DFT results

Task: estimate the PBEsol result for B migration along the Σ9 (221)[1$\bar{1}$0] symmetric tilt GB of bcc Mo (remark: the same calculation in r2SCAN missed its lab check).
Answer: energy of the segregated solute minus that at its most stable site in bulk Mo -2.90 eV